Simulation summary

Q: What does r2SCAN meta-GGA give for an O atom (bonded to 1 In and 2 Ga; 3.61 Å from the defect) at interstitial H (charge -1; as H on metal; nearest metals Ga at 1.7 Å, Zn at 1.7 Å, In at 3.0 Å, Ga at 3.0 Å and In at 3.2 Å) in non-crystalline In–Ga–Zn oxide with [In]:[Ga]:[Zn] = 2:2:1 (remark: not checked against measurements; a learned potential made the glass; usually not the lowest form at this charge; includes a lasting rearrangement of the glass; without the cell's charged background, about 0.2 eV higher per unit of positive charge; with the core hole its sign may differ)?
A: The O 1s binding energy shift in the initial-state approximation, relative to the O mean in the pristine film is -0.09 eV and the initial-state O 1s core-level shift (CLS) from the same atom's binding energy in the pristine structure is 0.18 eV.

Task: estimate the ωB97M-V//r²SCAN+rVV10 result for SiF2 on 2×1-reconstructed Si0.5Ge0.5(100) with both atoms of each dimer capped by one H (coverage 0.82 per nm², reacted: its Si on 1 Ge and 1 Si, inserted into a surface bond, and in the surface 1 Ge-Si bond opened) (remark: not checked against measurements; one random arrangement of the alloy; other products may be lower).
Answer: energy change on reactive adsorption of the gas-phase molecule (negative if exothermic) -1.64 eV

Task: estimate the binary-encounter-Bethe (BEB) theory on Hartree-Fock orbitals with an ωB97M-V threshold result for gaseous SiH2FCl (name: chlorofluorosilane) (remark: not checked against measurements).
Answer: electron kinetic energy at the ionisation cross-section peak (E_peak) 79 eV

Q: What does PBE0-D3(BJ)//ωB97X-D3(BJ) give for the electron-attachment-induced fragmentation of vapor-phase ZrCl3Br into ZrCl2Br⁻ and neutral Cl (remark: not checked against measurements; a ground state's spin is unsure)?
A: The 0 K thermochemical limit for the reaction is 3.52 eV.

Q: What does r2SCAN meta-GGA give for the Si interstitial (Si_i) in monoclinic gallium sesquioxide (remark: this charge state isn't settled)?
A: The shortest Si–O bond length, q = +4 is 1.62 Å, the shortest Si–O bond length, q = +3 is 1.65 Å and the shortest Si–O bond length, q = +2 is 1.68 Å.

Q: What does a collision-limit estimate on PBE0-D3(BJ) give for the gas-phase reaction SeCl(OH) → SeCl + OH (remark: not checked against measurements)?
A: The log₁₀ of the upper-bound high-pressure-limit rate coefficient in s⁻¹ at 200 °C is -12.4, the log₁₀ of the upper-bound high-pressure-limit rate coefficient in s⁻¹ at 300 °C is -7.3 and the log₁₀ of the upper-bound high-pressure-limit rate coefficient in s⁻¹ at 400 °C is -3.8.

Task: estimate the RPBE//rev-vdW-DF2 result for the carbon-depositing step CCHCHCCHC* → CHCCHCHC* + C* on the (111) face of rhodium.
Answer: activation energy from the adsorbed reactant 1.16 eV

Q: What does transition-state theory on ωB97M-V//r²SCAN+rVV10 give for the reaction O-H* + HfCp2Cl2 → O-Hf(C5H5)2Cl* + HCl (HfCp2Cl2 = dichlorobis(cyclopentadienyl)hafnium) at a full inhibitor layer of butanethiol (bound by BuSH + OH* → C4H9S* + H2O; 3.3 per nm²) on a-HfO2 (6.7 OH/nm²) (supercell area 1.19 nm², p_gas = 10 Pa) (remark: not checked against measurements; from a constrained structure, not a true saddle; one patch of a glass that a learned potential made; the products lie above the transition state; the top may be a constrained point on the way into the layer; with estimated vibrations)?
A: The log10(k/s⁻¹) from the adsorbed state at 250 °C is -4.2.

Q: What does scalar-relativistic LDA give for an isolated neutral Nb–Cs atom pair (unrestricted formalism, lowest electronic state obtained) (remark: unlike r2SCAN's)?
A: The Nα − Nβ at R = 1 Å is 0.00 and the Nα − Nβ at R = 2.2 Å is 4.

Task: estimate the HSE06 hybrid DFT result for Ga on As's site in CuAu-I ordered InGaAs2 in P-4m2 (an ordered alloy, in its lowest form at each charge) (remark: not checked against measurements).
Answer: variation in defect formation energy with Fermi level at the top of the valence band, charge state -1, isotropic volume change of -1.5% 24 meV and strain-induced shift in formation energy under -2% in-plane biaxial strain on (001), q = -1, EF = E_VBM -138 meV

Task: estimate the ωB97M-V//r²SCAN+rVV10 result for the reaction O-H* + GaMe3 → O-GaMe2* + CH4 (GaMe3 = trimethylgallium) on a-SiO2 (4.1 OH/nm²) (slab cell with a surface area of 1.45 nm²) (remark: not checked against measurements; one patch of a glass that a learned potential made; the slab has a lower form).
Answer: E(adsorbed products) − E(separated reactants) -1.73 eV, overall reaction energy, separated reactants to separated products -1.62 eV and ΔE_des (gaseous product) 0.11 eV

Task: estimate the a collision-limit estimate on CCSD(T)//PBE0-D3(BJ) result for the gas-phase reaction [ZnBr2]2 → 2 ZnBr2 (remark: not checked against measurements).
Answer: log₁₀ of the upper-bound high-pressure-limit rate coefficient in s⁻¹ at 200 °C 7.2, log₁₀ of the upper-bound high-pressure-limit rate coefficient in s⁻¹ at 300 °C 8.9 and log₁₀ of the upper-bound high-pressure-limit rate coefficient in s⁻¹ at 400 °C 10.0

Q: What does r²SCAN on HSE06 geometries give for substitutional P on the O site (PO) in wurtzite zinc monoxide (charge 0, spin 1/2, about C1 symmetry, nucleus: P with 4 Zn at 2.26 to 2.29 Å, part of the defect and with the most spin)?
A: The atomic spin population (Voronoi partitioning) is 0.501 electrons.

Q: What does r²SCAN+rVV10 give for a surface Ru atom (bonded to 2 H and 9 Ru, and to O of the adsorbate; level with the adsorbate-free surface's top heavy atom; one of 3 alike) beside reacted atomic O (turned into OH (with H from the slab, on Ru)) on Ru(0001)-(1×1)-H with H in all fcc hollows (coverage = 0.99/nm2) (remark: other products may be lower)?
A: The d(Ru–H) is 1.89 Å, the length of the shortest ruthenium–ruthenium bond is 2.62 Å, the largest bond length d(Ru–Ru) is 2.74 Å and the d(Ru–O_ads) is 2.15 Å.

Q: What does HSEsol give for substitutional Li on the Ga site adjacent to substitutional O on the N site (LiGa–ON) in α-gallium mononitride (ground-state configuration in each charge state) (remark: not checked against measurements)?
A: The relaxation volume in charge state +1 with the Fermi level at the valence band maximum is 2.7 Å³, the relaxation volume (charge state +1, electron reservoir at the CBM) is 8.6 Å³, the rate of change of the formation energy with equibiaxial tensile strain in (001), charge +1, Fermi level at the top of the valence band is -109 meV/%, the dE_f/dε for uniaxial stress ∥ [100] (ε > 0 in tension, q = +1, EF = E_VBM, min. over orientations) is -59 meV/% and the max. dE_f/dε over orientations (uniaxial stress ∥ [100], tensile ε > 0, q = +1, EF = E_VBM) is -3 meV/%.

Q: What does r²SCAN+rVV10 give for the reaction O-H* + MoCp2H2 → O-MoH(C5H5)2* + H2 (MoCp2H2 = bis(cyclopentadienyl)dihydridomolybdenum) on hydroxylated ZrO2(-111) in the monoclinic phase, with 4.5 bridging OH/nm² (slab cell with a surface area of 1.33 nm²) (remark: this method missed its lab check on barriers; includes a rearrangement of the surface)?
A: The reaction barrier from the adsorbed state is 2.04 eV.